First-principles data

ZnO (P63mc) with Sb on 2.08% of the Zn sites (8.8×10²⁰ cm⁻³), periodic array of neutral dopants, at the undoped r2SCAN lattice, site symmetry 3m, no spin-orbit coupling by LAK on r2SCAN geometries (remark: not checked against measurements; another form is close in energy, and other methods may prefer it) → mean energy of the Sb p level in the conduction band (above the valence band edge) 3.58 eV, bottom of the Sb p level in the conduction band (above the valence band edge) 3.51 eV, top of the Sb p level in the conduction band (above the valence band edge) 3.66 eV, filling of the Sb p level in the conduction band 0.0 %, share on Sb of the Sb p level in the conduction band 29 %
Zn-site-doped ZnO (P63mc, [Sb]/([Sb]+[Zn]) = 2.78%, N_Sb = 1.2×10²¹ cm⁻³), periodic impurity array (q = 0), undoped r2SCAN latt. params., site sym. 3m, w/o SOC by LAK on r2SCAN geometries (remark: not checked against measurements; another form is close in energy, and other methods may prefer it) → mean energy of the Sb p level in the conduction band (above the valence band edge) 3.67 eV, bottom of the Sb p level in the conduction band (above the valence band edge) 3.52 eV, top of the Sb p level in the conduction band (above the valence band edge) 3.72 eV, filling of the Sb p level in the conduction band 0.0 %, share on Sb of the Sb p level in the conduction band 36 %
Zn-site-doped ZnO (P63mc, [Sb]/([Sb]+[Zn]) = 6.25%, N_Sb = 2.6×10²¹ cm⁻³), periodic array of neutral dopants, at the undoped r2SCAN lattice, site symmetry 1, no spin-orbit coupling by TASK on r2SCAN geometries (remark: not checked against measurements; another form is close in energy, and other methods may prefer it; its carriers are neither clearly free nor bound) → mean energy of the Sb p level in the conduction band (above the valence band edge) 4.59 eV, bottom of the Sb p level in the conduction band (above the valence band edge) 3.66 eV, top of the Sb p level in the conduction band (above the valence band edge) 6.26 eV, filling of the Sb p level in the conduction band 0.0 %, share on Sb of the Sb p level in the conduction band 36 %